[r2SCAN meta-GGA] TiGa2 in Cmmm: E_form = -0.48 eV/atom
[time-dependent LDA] EuTh2B6C3 in R-3m: main peak position of the TDDFT energy-loss function = 31.8 eV
[PBEsol, for the best-conducting or the mean polarisation] B2 ScCu in Pm-3m, wavelength: 555, thickness: 10 (remark: above a zero of ε1 at 2.34 eV that is too damped to count): lowest plasmon energy for the most conductive or the average polarisation = 12.64 eV
[r²SCAN+rVV10] Sn2Sb2Se5 in C2/m: crystallographic density Dx = 5.80 g cm⁻³, E_coh = 3.22 eV/atom, N(EF) = 0.05 per eV per atom
[r²SCAN+rVV10] Ba2Mn2Sb2O in P63/mmc: net magnetization = 0.00 μB/atom
[r²SCAN+rVV10] Cu4Te4I in Immm: crystallographic density Dx = 6.78 g cm⁻³, energy relative to competing phases = 35 meV/atom, E_coh = 3.18 eV/atom, N(EF) = 0.36 per eV per atom
[r²SCAN+rVV10] Mn3SeS2 in P63/mmc: electron effective mass for density of states calculations = 2.83 m₀, smallest principal value of the conduction-band effective mass tensor = 0.83 m₀, largest principal value of the conduction-band effective mass tensor = 2.86 m₀, splitting between the lowest and next conduction bands at the conduction band minimum = 0.11 eV, valence-band DOS effective mass = 0.86 m₀, minimum eigenvalue of the hole effective-mass tensor = 0.48 m₀
[r2SCAN meta-GGA] Au2TlSb in P-6m2: mean atomic volume = 24.0 Å³/atom
[HSE06 hybrid DFT] Sr2H2IBr in P4mm: calculated energy gap = 4.45 eV
[r²SCAN+rVV10] CaIn2Te4 in I422: static dielectric constant ε0 = 23.7
[DD-r²SCANH with spin-orbit coupling] silver tetrafluoroaurate in C2/m: calculated energy gap = 3.50 eV
[r2SCAN meta-GGA] Pd5InAl in P4/mmm: E_form = -0.56 eV/atom